First-principles data

We ran r2SCAN+DMFT at 600 K with a fixed double counting on monoclinic Mn5C2 (C2/c, No. 15) (double counting: fixed, bands: r2scan, kelvin: 600) and found that its magnetic-ion contribution to the states at the poorer edge of the DMFT gap (0 if there is no gap or a wide band sets it) is 0.00 %.